Calculated properties

[r2SCAN] (110)-oriented tetragonal TiPt surface [P4/mmm], 13.8 Å thick layer: density of states within about 0.2 eV of the Fermi level = 1.179 states/eV per atom
[r2SCAN] monoclinic Ta4Nb4AsP7 [Cm], point defect Mo_Ta (site 2 of 4), 1 of 8 replaced: substitution energy = 0.75 eV
[rMS-RPBEl] trigonal CoTeS [P3m1], 2D sheet, 1 layer thick: density of states within about 0.2 eV of the Fermi level = 0.373 states/eV per atom
[HSE06] cubic YZr3N4 [Pm-3m], point defect v_Y[0], pure-element reservoirs, 32-atom supercell (remark: doubtful: it includes the strain energy of another functional's geometry): formation energy = 3.80 eV
[r2SCAN+rVV10] monoclinic CoSeBr [C2/m], 2D sheet, 1 layer thick: cleavage energy = 0.28 J/m2
[optB86b-vdW] hexagonal Ca2PdCuP2 [P-6m2], point defect Pt_Pd, 1 of 4 replaced (remark: doubtful: it includes the strain energy of another functional's geometry): substitution energy = -0.27 eV
[PBEsol] (110)-oriented monoclinic La2AlSi surface [P21/m], 10.0 Å thick layer: work function = 2.82 eV
[PET-OMat-S (machine-learned potential)] BaMgIn3 [I-4m2]: volume = 30.3 Å³/atom
[PBEsol] orthorhombic Hf2Nb2CN2 [Imm2], point defect v_Nb[0] (5-fold site), pure-element reservoirs, 35-atom supercell: formation energy = 4.16 eV
[PBEsol] orthorhombic Si2GeO6 [Ima2]: formation energy = -2.37 eV/atom
[HSE06] (010)-oriented monoclinic Ag2Cu2TeO6 surface [C2/m], 4.4 Å thick layer (remark: not the ground state): theoretical band gap = 1.70 eV
[PBEsol] cubic PdNi4S8 [F-43m] (remark: without LO-TO splitting): highest zone-center phonon = 433 cm-1